With r2SCAN+rVV10, we obtain for the (010) facet of NiSc6Zn5 (Cmmm) (film 6.9 angstroms in thickness) an average DOS within approximately ±0.2 eV of the Fermi level of 1.014 states/eV per atom.